Calculated properties

When Bi substituting for Te in Ga2S2Te (I41md) (1 in 8) is calculated with LDA (remark: doubtful: it includes the strain energy of another functional's geometry), the ΔE_sub is 1.24 eV.